r2SCAN predicts that the intermetallic RuCo2CuAl4(100) surface (space group I4/mmm, #139) (7.9-Å-thick slab) has a net spin moment of 0.19 μB per atom.